Compound & Space group & System & Method & Remark & Result \\
\hline
MgTaCo2 & P4/mmm & - & HSE06 & doubtful & lowest zone-center optical phonon frequency (negative if imaginary) 162.3 cm⁻¹ \\
Ba$_2$AsPS$_6$ & R3 & constrained to the Ca$_2$AsPS$_6$ lattice & rVV10 & - & lowest zone-center optical phonon frequency (negative if imaginary) -79.68 cm⁻¹ \\
downeyite (selenium dioxide) & - & - & HSE06+D3(BJ) & - & lowest zone-center optical phonon frequency (negative if imaginary) 45.28 cm⁻¹ \\
Zn$_2$RuZr$_3$ & P4/mmm & - & PET-OMat-S (machine-learned potential) & - & lowest zone-center optical phonon frequency (negative if imaginary) 78.93 cm⁻¹ \\
NaCl$_2$ & C2/m & - & BEEF-vdW & - & lowest zone-center optical phonon frequency (negative if imaginary) 49.78 cm⁻¹ \\
AuYSrS$_3$ & Cmcm & - & PBEsol & - & lowest zone-center optical phonon frequency (negative if imaginary) 24.88 cm⁻¹; average electronic part of the relative permittivity 7.523; direction-averaged n(0) 2.743 \\
Zr6PdSi2 & P-62m & - & PET-MAD-S 1.6 (machine-learned potential) & - & lowest zone-center optical phonon frequency (negative if imaginary) 105.3 cm⁻¹ \\
cadmium cyanamide & I$\bar{4}$2d & - & PBEsol & - & lowest zone-center optical phonon frequency (negative if imaginary) 29.13 cm⁻¹; average electronic part of the relative permittivity 3.508; directionally averaged lattice thermal conductivity κ$_L$ at 300 K 1.938 W m-1 K-1; basal-plane (⊥ c) lattice thermal conductivity at T = 300 K 1.708 W m-1 K-1; average κ$_L$ at 300 K (isotopically pure) 1.945 W m-1 K-1; direction-averaged n(0) 1.873 \\
PdNiTi$_4$ & P4/mmm & - & PET-OMat-S (machine-learned potential) & - & lowest zone-center optical phonon frequency (negative if imaginary) 101.6 cm⁻¹ \\
zinc-blende mercury sulfide & - & ε = +1% along [001], all other strain components zero & PBEsol & - & lowest zone-center optical phonon frequency (negative if imaginary) 170.5 cm⁻¹ \\
Ag$_2$RuSc$_3$ & P4/mmm & +1% [001] uniaxial strain & PBEsol & - & lowest zone-center optical phonon frequency (negative if imaginary) 77.10 cm⁻¹ \\
L12 Ru$_3$Nb & - & +2% [001] uniaxial strain & HSE06 & - & lowest zone-center optical phonon frequency (negative if imaginary) 126.0 cm⁻¹ \\